At the HSE06 on r2SCAN geometries level, an In atom (bonded to 5 O; to 6 O without the defect; 2.54 Å from the defect) at interstitial H (charge -1; as H on metal; nearest metals In at 1.9 Å, In at 1.9 Å, In at 2.5 Å, In at 3.1 Å and In at 3.4 Å) in a-InZnO (In:Zn = 2:1) (remark: such values missed their lab check, which had only other elements; a learned potential made the glass; the structure isn't a minimum in HSE06; usually not the lowest form at this charge; includes a lasting rearrangement of the glass) shows a nuclear quadrupole interaction constant C_Q(¹¹⁵In) of -278 MHz.